Computed values

crystal, functional, remark, result
tetragonal CdZnTe2 (100) [zincblende (110)] covered by hexagonal Co (0001), r²SCAN+rVV10, this method failed a lab check: work of separation, work of interfacial separation 1.42 J m-2
B-terminated ZrB2 (0001)/Ta (110) interface, r²SCAN+rVV10, this method failed its lab check, work of separation (WoS) 7.55 J m-2; work of adhesion (capped at twice the metal surface energy) 5.72 J m-2; Young–Dupré contact angle 0 deg
cubic Ti3AlC (100) covered by tetragonal Fe2B (101), r²SCAN+rVV10, -, work of interfacial separation 3.81 J m-2; shortest nearest-neighbor distance across the interface 1.68 Å; Φ(film) − Φ(substrate) -0.16 eV
P63/mmc PtSb(10-10) on Pm-3m SrTiO3(100), r²SCAN+rVV10, this method failed a lab check: work of separation, work of interfacial separation 0.48 J m-2
ZrO2-terminated BaZrO3 (001)/Ni (111) interface, r²SCAN+rVV10, this method failed a lab check: a work of adhesion's change between two substrates, work of separation (WoS) 1.56 J m-2; work of adhesion (capped at twice the metal surface energy) 1.56 J m-2; Young–Dupré contact angle 112 deg
Im-3m Ta(110) on P63mc BeO(11-20), r²SCAN+rVV10, this method failed a lab check: work of separation, work of interfacial separation 1.34 J m-2
orthorhombic TiSi (210) covered by tetragonal Ta4N5 (001), r²SCAN+rVV10, -, work of interfacial separation 1.89 J m-2; shortest nearest-neighbor distance across the interface 1.84 Å; Φ(film) − Φ(substrate) -1.60 eV
hexagonal C (0001) covered by tetragonal BaNb7O9 (001), r²SCAN+rVV10, -, work of interfacial separation 0.73 J m-2; shortest nearest-neighbor distance across the interface 3.18 Å; Φ(film) − Φ(substrate) -3.12 eV
triclinic HfZrO4 (101) [baddeleyite (-101)] covered by hexagonal TaS2 (0001), r²SCAN+rVV10, this method failed a lab check: work of separation, work of interfacial separation 0.55 J m-2
cubic Rh (111) covered by cubic NdSb (100), r²SCAN+rVV10, -, work of interfacial separation 2.81 J m-2; shortest nearest-neighbor distance across the interface 2.62 Å; Φ(film) − Φ(substrate) -1.25 eV
C2/m As2Te3(100) on P63mc ZnO(10-10), r²SCAN+rVV10, -, work of interfacial separation 0.37 J m-2; shortest nearest-neighbor distance across the interface 2.74 Å; dipole-induced potential shift at the interface -0.65 eV
orthorhombic Rb2PtS2 (011) covered by tetragonal GdVO4 (100), r²SCAN+rVV10, -, work of interfacial separation 0.68 J m-2; shortest nearest-neighbor distance across the interface 2.60 Å; dipole-induced potential shift at the interface 2.26 eV
cubic ThO2 (110) covered by cubic HfN (100), r²SCAN+rVV10, this method failed a lab check: work of separation, work of interfacial separation 1.12 J m-2
cubic ZnTe (110) covered by rhombohedral Sb2TeSe2 (0001), r²SCAN+rVV10, -, work of interfacial separation 0.19 J m-2; shortest nearest-neighbor distance across the interface 3.66 Å
tetragonal AgLaOS (102) covered by orthorhombic Sb2Se3 (100), r²SCAN+rVV10, -, work of interfacial separation 0.59 J m-2; shortest nearest-neighbor distance across the interface 2.28 Å; dipole-induced potential shift at the interface 0.55 eV
TeO2 (101)/Ag (111) interface, r²SCAN+rVV10, this method failed a lab check: a work of adhesion's change between two substrates, work of separation (WoS) 0.59 J m-2; work of adhesion (capped at twice the metal surface energy) 0.59 J m-2; Young–Dupré contact angle 122 deg